Calculated properties

DFT-PBE gives YAgGe (#189) (-2% strain applied along the [112̄0] axis) an average volume per atom of 21 Å3/atom.